Computed values

PBEsol predicts that the magnesium zinc oxide Mg2ZnO3 (space group I4/mmm, No. 139) (remark: without LO-TO splitting) has a top zone-centre optical mode of 558 cm^-1.

RPBE predicts that the bismuth titanium iron oxide Bi2TiFeO6 (space group Amm2, No. 38) has a calculated band gap of 0.2 eV.

PBEsol predicts that the strontium hafnium oxide SrHfO3 (space group P4/mbm, No. 127) has an atomic volume of 14 A^3/atom.

LDA gives Bi3TeSe2 (space group P-3m1, No. 164) (under biaxial strain of +1.5% in the (0001) plane) a calculated band gap of 0.0 eV.